[DD-r2SCAN] monoclinic HfO2 [P21/c], F–In complex (F_O–In_Hf), on O bonded to 3 Hf at 2.08 Å on average, magnetization 1 μB per cell at charge -1 and 0 μB per cell at charge -2 (remark: one charge is never the lowest (negative U); it has rearranged away from the named sites; one vibration describes it poorly; from an extrapolated curve; such values missed their lab check): Huang–Rhys factor on the q = -2 potential energy surface, starting from the q = -1 structure = 62